DFT results

Compound  Space group  System  Method  Remark  Result
CoAl5  I4/mcm, #140  cobalt-site copper (Cu_Co), 1 in every 4 substituted  DFT (PBEsol)  -  substitution energy 1.3 eV
MnCoPt2Ni2  P2/m, #10  -  HISS  -  net magnetic moment μ 1.5 μB per atom
CaCu2As2 (100) surface  P4/nmm, #129  8.2-Å-thick slab  WC  doubtful: it includes the strain energy of another functional's geometry  surface energy 1.0 J/m²
SrPt2As2 (001) surface  P21/c, #14  13.3-Å-thick slab  mBEEF  -  vacuum work function 4.1 eV
Mo5RuIrAl  Pmm2, #25  neutral iridium-on-ruthenium antisite defect (Ir_Ru), 32-site supercell  r2SCAN+SOC  -  mean density of states in a window of roughly ±0.4 eV centred on EF 0.588 states/eV per atom
Hf3AlN  Cmcm, #63  hafnium-site bismuth (Bi_Hf) (15-fold site), 1 in every 18 substituted  r2SCAN+SOC  doubtful: it includes the strain energy of another functional's geometry  substitution energy 3.5 eV
Ga4NP2As  Cm  (010) surface, 9.3 Å film  r2SCAN meta-GGA  -  EA 4.2 eV
Ti4C3Bi (11-20) surface  R-3m, #166  6.3-Å-thick slab  r2SCAN+SOC  -  mean density of states in a window of roughly ±0.2 eV centred on EF 0.645 states/eV per atom
Sc6TeO12 (11-20) surface  R-3, #148  9.2-Å-thick slab  N12-SX  -  theoretical Eg (direct) 4.659 eV
TaNb2MoS8  P-6m2, #187  tantalum-site scandium (Sc_Ta), 1 in every 4 substituted  MS-PBEl  doubtful  net μ_spin per cell 6.913 μ_B
Ag3O4 (silver(II,III) oxide)  P21/c, #14  (010) surface plane, 9.2-Å-thick slab  r2SCAN meta-GGA  -  mean density of states in a window of roughly ±0.2 eV centred on EF 0.585 states/eV per atom
LaAl  Cmcm  -  PET-OMAD-S (machine-learned potential)  -  average volume per atom 25 A^3/atom
Fe2GeO5 (001) surface  Cmcm, #63  14.2-Å-thick slab  r2SCAN meta-GGA  -  surface energy 1.2 J/m²
ordered PtSn0.5Ge0.5Se  P21, #4  -  r2SCAN0  doubtful: it includes the strain energy of another functional's geometry  energy of mixing ΔE_mix (reference states: PtSnSe and PtGeSe, both in space group Pca21) 23.01 meV atom⁻¹
MnFe2Ni3 (110) surface  Amm2, #38  4.9-Å-thick slab  HSE06 hybrid DFT  -  vacuum work function 4.0 eV
Hf4O (010) surface  Fdd2, #43  13.9-Å-thick slab  r2SCAN meta-GGA  -  surface energy 2.6 J/m²
ordered Cd0.5Zn0.5S0.75Se0.25  Cm, #8  -  MACE-MPA-0 (machine-learned potential)  -  Voigt–Reuss–Hill shear modulus 20.73 GPa; VRH Young's modulus 55.26 GPa; highest phonon frequency at q = 0 for the cell used in the calculation 288.4 1/cm; ν (Hill average) 0.333; polycrystalline longitudinal elastic wave velocity vl 4.246 km s⁻¹; S-wave velocity of the polycrystalline material 2.127 km s⁻¹
Ti2WSeTe5  Cm, #8  -  r2SCAN+rVV10  -  average volume per atom 26 A^3/atom
Ca2RuAgO6  R3, #146  calcium-site potassium (K_Ca) (site 1 of 2), 1 in every 14 substituted  DFT (PBEsol)  -  net μ_spin per cell 6 μ_B; largest single-site spin moment (m_max) 0.623 μ_B
Nb2AlC MAX phase  -  aluminum-site tin (Sn_Al), 25% Sn doping  r2SCAN meta-GGA  -  cell parameter a 3.141 Å; c-axis lattice parameter 13.95 Å; avg. dopant–NN distance (12 neighbors) 3.065 Å; ΔV_atom/V_atom 2.423 %
Rb3RhH6  Fm-3m  Ba substituting for Rb (6-fold site), 1 in 12  WC  doubtful: it includes the strain energy of another functional's geometry  substitution energy 0.9 eV
Co2Ag2Cu (001) surface  C2/m, #12  5.5-Å-thick slab  HSE06 hybrid DFT  -  net magnetic moment μ 0.9 μB per atom
CaCoGa4 (001) surface  Pmma, #51  20.3-Å-thick slab  r2SCAN meta-GGA  -  surface energy 1.0 J/m²
HfTiInN (10-10) surface  P-3m1, #164  8.2-Å-thick slab  optB88-vdW  doubtful: it includes the strain energy of another functional's geometry  surface energy 2.2 J/m²